Q: What does optB86b-vdW on r²SCAN geometries give for Ag in solid solution in MoC (#187) (chemical potentials bounded by the elemental phases or spontaneous vacancy formation, competing compounds not considered) (remark: the same calculation in r2SCAN missed its lab check; this route is in doubt)?
A: The Q (V_C mechanism, equilibrium, Mo-rich, from the most stable site) is 6.89 eV and the equilibrium E_a for C-vacancy-assisted diffusion from the ground-state site, C-rich is 8.24 eV.

Task: estimate the r²SCAN+rVV10 result for niobium cluster (n = 2) on a bare TiN(111) substrate with an titanium-terminated surface (minimum-energy configuration found, non-reacted with the surface) (remark: this method missed its lab check; the program warned about an electronic state; the slab's magnetism may be an artefact).
Answer: cluster binding energy per atom vs. separated adatoms on the surface (positive = bound) 0.38 eV, reaction energy for cluster(N) → cluster(N−1) + isolated adatom, all adsorbed 0.75 eV, per-atom energy with the bulk metal as zero 0.99 eV and per-atom atomization energy of the supported cluster, to free atoms and the bare surface 5.78 eV

Q: What does r²SCAN on HSE06 geometries give for a defect pair of Zn replacing Al and Ge replacing Al in α-Al2O3 (charge -1, spin 1/2, about C3 symmetry, nucleus: O with 2 Al at 1.83 Å, 1 Ge at 1.99 Å and 1 Zn at 2.22 Å, 1.99 Å from the atom with the most spin, mean of 3 alike) (remark: this charge is never the stable one)?
A: The ¹⁷O quadrupole coupling constant is 3.03 MHz and the spin density integrated over the atom's Voronoi cell is 0.057 electrons.

Task: estimate the rev-vdW-DF2 result for the reaction HCOOH* → HCOO* + H* on Mo(321) precovered with 5.4 I per nm² (1.11 nm² cell) (remark: this method missed its lab check on clean surfaces' barriers; the layer rearranges into a higher form than its reference, and a lower one may exist).
Answer: energy barrier for the surface reaction from the adsorbed initial state 0.31 eV and reverse activation energy relative to the separately adsorbed products 1.55 eV

Q: What does LDA give for monoclinic (P21/c) Hf0.5Zr0.5O2 with Ho on 12.5% of the cation sites and compensating vacancies on 3.12% of the O sites (stress-free, one quasi-random Hf14Zr14Ho4O62 cell) (remark: not checked against measurements)?
A: The one third of the trace of the optical dielectric tensor is 4.99.

Q: What does PBEsol ΔSCF on r²SCAN geometries give for an O atom (bonded to 1 H at 0.99 Å and 3 Hf at 2.23 to 2.66 Å; bonded to the added H; 2.8 Å into the amorphous HfO2 from the electrode's outer plane) at H on O's site (1.9 Å into the amorphous HfO2 from the electrode's outer plane) in a stack of amorphous HfO2 between Pt(111) electrodes (remark: atoms' shifts narrowly missed their lab check; one small model of the interface; the stack has a lower, rebuilt form; includes a wider rearrangement of the stack; atoms move off their sites; the shift's zero is unsure by a few tenths of an eV)?
A: The shift in the oxygen 1s core-electron binding energy from its mean between 3 and 5.5 Å from the metal in defect-free amorphous HfO2 is 0.81 eV, the O 1s binding energy shift due to initial-state effects, taking as reference the mean line 3 to 5.5 Å from the metal in the defect-free amorphous HfO2 layer is 0.83 eV and the final-state component of the O 1s CLS vs. the mean line in defect-free a-HfO2 at 3–5.5 Å from the metal is -0.02 eV.

Q: What does r²SCAN ΔSCF on HSE06 geometries give for a Zn atom (bonded to 3 O at 1.91 to 2.11 Å and 1 S at 2.27 Å; bonded to the added S; 1.7 Å into the amorphous InGaZnO4 from the interface) at an O vacancy with added S (charge 0; 2.6 Å into the amorphous InGaZnO4 from the interface) in a stack of amorphous InGaZnO4 with an amorphous Al2O3 overlayer (remark: atoms' shifts narrowly missed their lab check; one small model of the interface)?
A: The Zn 2p BE shift vs. the same atom without the defect is 0.09 eV.

Q: What does optB88-vdW//rev-vdW-DF2 give for TaF5 on Si-terminated TaSi2(10-12) with 13.8 H atoms per nm² preadsorbed (slab area 1.53 × 10⁻¹⁴ cm² per cell) (remark: the same calculation in rev-vdW-DF2 missed its lab check on clean surfaces)?
A: The adsorption energy ΔE_ads (exothermic negative) is -0.72 eV.